Simulation summary

| Crystal | Space group | System | Theory | Remark | Result |
|---|---|---|---|---|---|
| Er5Sc2Pd2Te2(001) surface | Imm2, no. 44 | - | r2SCAN meta-GGA | - | surface energy per unit area 0.97 J/m^2 |
| Hf4AlC2N(0001) surface | P63mc, no. 186 | - | r2SCAN meta-GGA | - | surface energy per unit area 2.13 J/m^2 |
| La8GaAl7O24 | Pm-3m | - | HSE06 hybrid DFT | without LO-TO splitting | highest Γ-point phonon frequency 810 cm⁻¹ |
| rock-salt TaS | - | - | r2SCAN meta-GGA | - | cell volume per atom 15.7 Å³/atom |
| Ti3MoC3 | Cmcm, no. 63 | interstitial O (O(i)) | r2SCAN meta-GGA | - | effective volume of one added oxygen atom 1.6 Å^3; M_tot(host cell + one O atom) − M_tot(host cell) 0.00 μB |
| La3SiBr3 | I4132, no. 214 | - | r²SCAN+rVV10 | - | calculated density 5.05 g/cm3; formation energy with respect to competing phases -43 meV per atom; E_coh 4.85 eV per atom; electronic density of states at the Fermi level N(EF) 0.39 per eV per atom |
| LuTaO4 | P2/c, no. 13 | - | HSE06 hybrid DFT | - | theoretical Eg 6.03 eV |
| Ba2P2S6 | P21/c, no. 14 | - | r2SCAN meta-GGA | - | calculated density 3.32 g/cm3; formation energy with respect to competing phases -65 meV per atom; E_coh 4.23 eV per atom |
| Ta6Mo5Ni | Immm, no. 71 | - | r2SCAN meta-GGA | - | theoretical Eg 0.00 eV |
| NbPdGe | Pnma, no. 62 | - | r2SCAN meta-GGA | - | calculated density 9.49 g/cm3; formation energy with respect to competing phases 14 meV per atom; E_coh 5.32 eV per atom; electronic density of states at the Fermi level N(EF) 0.56 per eV per atom |
| Ti4GeN3 | P63/mmc | (10-10) surface | r²SCAN+rVV10 | - | surface energy per unit area 2.07 J/m^2 |
| Sr2PbO4 | Pbam, no. 55 | neutral O monovacancy (V(O)), μ_O at the O-rich limit | r2SCAN meta-GGA | - | formation enthalpy 2.89 eV |
| VW3(221) surface | Fm-3m, no. 225 | - | r2SCAN meta-GGA | - | surface energy per unit area 3.71 J/m^2 |
| Zr7Ta8VC16 | P-1 | - | r2SCAN meta-GGA | - | calculated density 10.23 g/cm3; formation energy with respect to competing phases 25 meV per atom; E_coh 8.03 eV per atom; electronic density of states at the Fermi level N(EF) 0.26 per eV per atom |
| ScRhO3 | Pnma, no. 62 | - | an optimally tuned hybrid with spin-orbit coupling | - | theoretical Eg 2.31 eV |
| Mo3N2 | Immm, no. 71 | - | r²SCAN+rVV10 | - | G 169 GPa; Young's modulus 436 GPa |
| MnAlSi | I4mm, no. 107 | - | r2SCAN meta-GGA | - | formation enthalpy -0.29 eV per atom |
| La3Nb2N6 | I4/mmm, no. 139 | - | r2SCAN meta-GGA | - | calculated density 6.81 g/cm3; formation energy with respect to competing phases -208 meV per atom; E_coh 6.41 eV per atom; electronic density of states at the Fermi level N(EF) 0.17 per eV per atom |
| LaMnO(AsO4) | P-1 | neutral O vacancy, O-rich | r2SCAN meta-GGA | - | formation enthalpy 2.44 eV |
| Al2IrO6 | P42/mnm, no. 136 | neutral O monovacancy (V(O)), μ_O at the O-rich limit | r2SCAN meta-GGA | - | formation enthalpy 2.38 eV |
| HfZr3N4 | Pm-3m, no. 221 | - | r2SCAN meta-GGA | - | calculated density 8.84 g/cm3; formation energy with respect to competing phases 40 meV per atom; E_coh 7.24 eV per atom; electronic density of states at the Fermi level N(EF) 0.32 per eV per atom |
| Sc8CN3 | R-3m, no. 166 | - | r2SCAN meta-GGA | - | calculated density 3.50 g/cm3; formation energy with respect to competing phases 25 meV per atom; E_coh 5.74 eV per atom; electronic density of states at the Fermi level N(EF) 0.59 per eV per atom |
| CaAg | Pm-3m, no. 221 | neutral Ca monovacancy (V(Ca)), μ_Ca at the Ca-rich limit | r2SCAN meta-GGA | - | formation enthalpy 1.71 eV |
| Ti2WGa | P4/mmm | (001) surface | r2SCAN meta-GGA | - | energy of fluorine adsorption with the regularized-restored SCAN (r²SCAN) functional -2.238 eV |